rhombohedral AlCTa2 (R3m, No. 160), neutral interstitial hydrogen atom, 28-atom host supercell; mBEEF; density of electronic states g(E) within roughly 0.4 eV on either side of the Fermi level 0.303 states/eV per atom
cubic Ag3Pt (Pm-3m, No. 221), iron on the silver site, 8.33% Fe doping; PBEsol; density of electronic states g(E) within roughly 0.4 eV on either side of the Fermi level 0.420 states/eV per atom; spin polarization near the Fermi level -35.90 %; net spin magnetisation per cell 3.978 Bohr magnetons; largest atomic spin magnetic moment 3.320 Bohr magnetons